Calculated properties

r2SCAN predicts that Ta6Mo3W2Co (space group Immm) has an average distance from W to its 8 nearest neighbors of 2.770 angstrom.

r2SCAN predicts that orthorhombic VW4Sn (space group Amm2, No. 38) has an average distance from W to its 8 nearest neighbors of 2.758 angstrom.